DFT results

crystal  symmetry  case  theory  remark  smallest-magnitude principal value of the ¹³C hyperfine tensor [MHz]  principal ¹³C hyperfine coupling constant of intermediate magnitude [MHz]  ¹³C hyperfine tensor eigenvalue with the largest absolute value [MHz]  core-polarization contribution to the ¹³C isotropic hyperfine coupling constant [MHz]
4H-silicon carbide  #186  Ti-Ga pair (Ti_Si–Ga_Si), 4H polytype, charge 0, spin 1/2, on the hexagonal site of Si and the quasi-cubic site of Si, about Cs symmetry, nucleus: C with 4 Si at 1.89 to 1.90 Å, 3.0 Å from the atom with the most spin, mean of 2 alike  hybrid DFT (HSE06)  probably depends on the cell's size  -1.67  -1.78  26.6  -10.9
C  Fd-3m  Mo on C's site, charge +1, spin 1/2, about C2v symmetry, nucleus: C with 3 C at 1.50 to 1.52 Å and 1 Mo at 1.85 Å, 1.85 Å from the atom with the most spin, mean of 2 alike  hybrid DFT (HSE06)  -  -12.9  -13.8  -15.7  2.61